Computed values

- SnPt3S3Se5 [Pm], neutral Sn-on-Pt antisite (next to 3 S and 3 Se), 24-atom cell, from the pure elements: rev-vdW-DF2 (remark: doubtful: it includes the strain energy of another functional's geometry) formation energy 0.42 eV
- SrPdSi(001) surface [P2_13, #198], 6.5 Å film: r2SCAN theoretical E_g 0.00 eV
- ordered Ba0.5Sr0.5BiCuS3 [Amm2, #38]: HSE06 median energy of optical excitations 5.642 eV
- CoAgCu2(11-20) surface [R3m, #160], 3.9 Å film: r2SCAN specific surface energy 1.52 J m⁻²
- TlIn3Cu2Cl4Br4 [Amm2, #38]: OFR2 electronic density of states near the Fermi level (within about 0.4 eV) 0.460 states/eV per atom
- ordered Ge0.8Si0.2(001) surface [I4_1/amd, #141], 14.0 Å film, hydrogen-capped: r2SCAN ionisation energy 4.72 eV
- SrMgZnSb2O8 [P3, #143]: r2SCAN electron effective mass m* 0.44 m_0
- La3NdTe4Cl4 [I4mm]: PBEsol ΔH_f -1.98 eV per atom
- BeGaAlTe4 [I-4, #82], neutral vacant Te site, 35-atom cell, from the pure elements: r2SCAN+D4 (remark: doubtful: it includes the strain energy of another functional's geometry) formation energy 2.71 eV
- ordered Mg0.125Cd0.875Te [Cm, #8], Cl-on-Te substitution (site 3 of 8), 1 in 24: r2SCAN energy of substitution 0.52 eV
- ScInO(10-11) surface [R-3m, #166], 5.9 Å film: r2SCAN avg. NN distance r_NN 2.283 Å, z_max − z_min of the slab's atomic positions 4.325 Å, minimum distance between any two atoms 2.022 Å
- Ba3W2O9 [R-3c, #167], Lu-on-Ba substitution, 1 in 6: optB88-vdW cell spin magnetic moment 0.997 μB, maximum spin magnetic moment on a single atom 0.322 μB
- Ta2CrMn8Al [P3m1, #156], neutral vacant Mn site (next to 6 Mn), 36-atom cell: PBEsol+DMFT highest long-lived on-site d-electron moment in the paramagnetic (PM) phase 2.328 μB, max. instantaneous d moment 3.041 μB
- SrLaSi3 [Cmcm], (001) surface, 14.1 Å film: HSE06 work function 3.00 eV
- NbSiSe [P4/nmm, #129], sheet, 1 layer: HSE06+D3(BJ) (remark: doubtful: it includes the strain energy of another functional's geometry) ΔH_f -0.68 eV per atom
- Y4Ni2SnGe4 [P-1], Ga substituting for Ge (8-fold site), 1 in 12: HSE06 energy of substitution 0.13 eV
- HfMn4P2(001) surface [P4_2/mnm, #136], 9.0 Å film: HSE06 (remark: doubtful: it includes the strain energy of another functional's geometry) specific surface energy 2.92 J m⁻²
- MgZn2Se3(100) surface [I-4m2, #119], 6.1 Å film: r2SCAN electron affinity 3.42 eV
- Zr4GeC2S [P-6m2], (11-20) surface, 8.4 Å film: PBEsol specific surface energy 2.29 J m⁻²
- NiGe [P4/nmm, #129], Pt-on-Ni substitution, 1 in 16: PBEsol electronic density of states near the Fermi level (within about 0.4 eV) 0.338 states/eV per atom
- Sr3NiIrO6 [R-3c], neutral Ir interstitial, 44-atom cell: LDA cell spin magnetic moment 10.99 μB, maximum spin magnetic moment on a single atom 1.480 μB
- NaErCl4 [P2/c], (001) surface, 10.2 Å film: PBEsol electron affinity 7.08 eV
- Ag2SeS3Ta2O14 [Pm]: rev-vdW-DF2 ΔH_f -1.61 eV per atom
- RuNi4Si10 [C2/m, #12], Co-on-Ni substitution (site 2 of 2), 1 in 12: r2SCAN energy of substitution -0.41 eV